Computed values

O vacancy decorated with NH near the interface of amorphous HfO2 on amorphous In2O3, 0.6 Å from interface 1 on the amorphous In2O3 side / HISS (remark: one site in one model; a metastable level in HSE06; the glass itself may hold the carrier; the passivant doesn't stay bonded at the defect; includes a wider rearrangement of the stack; the same calculation in HSE06 missed its lab check) / ε(+4/+3) − E_VBM, a-In2O3: 2.50 eV